crystal  symmetry  case  method  remark  specific surface energy [J m-2]
Bi₂₄IrTe₂₃Se₂₄(1 0 0) surface  Cm  -  r2SCAN+rVV10  -  0.35
2H-copper(I) aluminate(10-10) surface  P6₃/mmc  -  r2SCAN+rVV10  -  1.37
erbium titanate pyrochlore(1 1 1) surface  -  -  r2SCAN  may be polar  1.57
TaNb2Pd  Cmmm  (010) surface  r2SCAN  -  2.28